Computed values

According to r²SCAN, AlPbO3 (#162) (-0.5% [11-20] uniaxial strain) has an energy relative to the unstrained cell of 0.205 meV/atom and a uniaxial stress, positive in tension of -0.874 GPa.

At the WC level, GeSi2 (#156) (under uniaxial strain of +2.4% in the [0001] direction, other dimensions fixed) shows an energy relative to the unstrained cell of 6.517 meV/atom and a uniaxial stress, positive in tension of 4.110 GPa.

At the GAM level, CaS3 (#41) ((001)-plane biaxial strain: -2.25%, cell clamped out of plane) shows an energy relative to the unstrained cell of 7.004 meV/atom and a mean in-plane stress, positive in tension of -2.070 GPa.

At the PBEsol level, In5As3SO2 (Pmm2) (-0.8% uniaxial strain along [100]) shows an energy relative to the unstrained cell of 0.381 meV/atom and a uniaxial stress, positive in tension of -0.586 GPa.

According to PET-OMat-S (machine-learned potential), YAlF6 (#225) ((001)-plane biaxial strain: +3%, cell clamped out of plane) has an energy relative to the unstrained cell of 20.98 meV/atom and a mean in-plane stress, positive in tension of 6.391 GPa.

At the rev-vdW-DF2 level, Pb2Sn2SeTe3 (#160) (biaxially strained by +1% in the (0001) plane) shows an energy relative to the unstrained cell of 1.203 meV/atom and a mean in-plane stress, positive in tension of 0.614 GPa.

At the r²SCAN level, NaCdPO4 (I-4) (+1.5% biaxial strain in the (100) plane) shows an energy relative to the unstrained cell of 1.509 meV/atom and a mean in-plane stress, positive in tension of 1.038 GPa.

According to r²SCAN, CdHgS2 (I-42d) (+0.5% biaxial strain in the (100) plane) has an energy relative to the unstrained cell of 0.170 meV/atom and a mean in-plane stress, positive in tension of 0.210 GPa.

According to PET-OMAD-S (machine-learned potential), MgV2S6 (#12) (biaxially strained by -1.5% in the (001) plane) has an energy relative to the unstrained cell of 1.945 meV/atom and a mean in-plane stress, positive in tension of -0.839 GPa.

According to r²SCAN, Cs2YbCl4 (#139) (biaxially strained by -0.75% in the (001) plane) has an energy relative to the unstrained cell of 0.646 meV/atom and a mean in-plane stress, positive in tension of -0.393 GPa.

At the MACE-MPA-0 (machine-learned potential) level, SnGe7Si4 (#1) ((001)-plane biaxial strain: +1.6%, cell clamped out of plane) shows an energy relative to the unstrained cell of 6.058 meV/atom and a mean in-plane stress, positive in tension of 2.514 GPa.

At the PET-OMat-S (machine-learned potential) level, LaCu4In (F-43m) (+1% biaxial strain in the (001) plane) shows an energy relative to the unstrained cell of 1.115 meV/atom and a mean in-plane stress, positive in tension of 1.039 GPa.

According to PBEsol, 3R-CuGaO2 (biaxially strained by -0.5% in the (10-10) plane) has an energy relative to the unstrained cell of 0.691 meV/atom and a mean in-plane stress, positive in tension of -2.048 GPa.

At the OFR2 level, BaCu2GeSe4 (I222) (+1.5% biaxial strain in the (001) plane) shows an energy relative to the unstrained cell of 2.182 meV/atom and a mean in-plane stress, positive in tension of 1.069 GPa.

According to HISS, ordered Sr0.75Ca1.25As (#5) (applied [010]–[001] shear of +3.38%) has an energy relative to the unstrained cell of 1.112 meV/atom and a shear stress of 0.829 GPa.

At the PET-OMat-S (machine-learned potential) level, InTaO4 (Cmmm) (+1% uniaxial strain along [100]) shows an energy relative to the unstrained cell of 1.534 meV/atom and a uniaxial stress, positive in tension of 3.823 GPa.

According to rVV10, SnS2 (R-3m) (-1.6% biaxial strain in the (0001) plane) has an energy relative to the unstrained cell of 5.260 meV/atom and a mean in-plane stress, positive in tension of -2.287 GPa.

According to r2SCAN+D3(BJ)-ATM, Y2In2Se5S (#8) (-3% [001] uniaxial strain) has an energy relative to the unstrained cell of 4.664 meV/atom and a uniaxial stress, positive in tension of -1.687 GPa.

At the LDA level, Mg6TiO8 (#225) (+1.5% [001] uniaxial strain) shows an energy relative to the unstrained cell of 1.458 meV/atom and a uniaxial stress, positive in tension of 3.162 GPa.

At the PET-OMat-S (machine-learned potential) level, Ag5Sn (#189) ((0001)-plane biaxial strain: +2%, cell clamped out of plane) shows an energy relative to the unstrained cell of 7.656 meV/atom and a mean in-plane stress, positive in tension of 3.044 GPa.

At the PBEsol level, K2NiF4-type Rb2MgF4 (#139) (+1% [100] uniaxial strain) shows an energy relative to the unstrained cell of 0.351 meV/atom and a uniaxial stress, positive in tension of 0.690 GPa.

According to PBEsol, ordered Sn0.25Ge0.625Si0.125 (#156) (-3% [0001] uniaxial strain) has an energy relative to the unstrained cell of 8.736 meV/atom and a uniaxial stress, positive in tension of -3.776 GPa.

According to r²SCAN, ordered Si0.25Ge0.75 (#160) ((0001)-plane biaxial strain: +3%, cell clamped out of plane) has an energy relative to the unstrained cell of 23.27 meV/atom and a mean in-plane stress, positive in tension of 5.240 GPa.

At the MACE-MPA-0 (machine-learned potential) level, AgSc2AsSe2 (#119) (+1% [100] uniaxial strain) shows an energy relative to the unstrained cell of 0.265 meV/atom and a uniaxial stress, positive in tension of 0.294 GPa.

At the vdW-DF3-opt1 level, ZrTiTe4 (P2/m) (+3.6% shear strain between [010] and [100]) shows an energy relative to the unstrained cell of 2.415 meV/atom and a shear stress of 0.767 GPa.

At the PBEsol level, Mg2Zn3CdS2Se4 (#1) ((100)-plane biaxial strain: -4.5%, cell clamped out of plane) shows an energy relative to the unstrained cell of 43.97 meV/atom and a mean in-plane stress, positive in tension of -7.323 GPa.

According to PBEsol, AgTlSe2 (#166) (biaxially strained by +2.4% in the (11-20) plane) (remark: doubtful) has an energy relative to the unstrained cell of 6.732 meV/atom.

According to MACE-MPA-0 (machine-learned potential), Ag2CdPbS2Se2 (#42) (applied [100]–[010] shear of +2.4%) has an energy relative to the unstrained cell of 0.182 meV/atom and a shear stress of 0.087 GPa.

According to rev-vdW-DF2, 2H-WS2 (P63/mmc) (-1% biaxial strain in the (0001) plane) has an energy relative to the unstrained cell of 3.548 meV/atom and a mean in-plane stress, positive in tension of -3.041 GPa.

At the PBEsol level, ZrS (P4/nmm) (+2% biaxial strain in the (001) plane, other dimensions held) shows an energy relative to the unstrained cell of 15.47 meV/atom and a mean in-plane stress, positive in tension of 6.700 GPa.

At the r²SCAN level, AgSnSb (#216) (+2.25% [001] uniaxial strain) shows an energy relative to the unstrained cell of 2.176 meV/atom and a uniaxial stress, positive in tension of 1.121 GPa.

According to PET-OMat-S (machine-learned potential), 1T-PdSe2 (P-3m1) (+0.75% shear strain between [0001] and [1-100]) has an energy relative to the unstrained cell of -0.003 meV/atom and a shear stress of 0.007 GPa.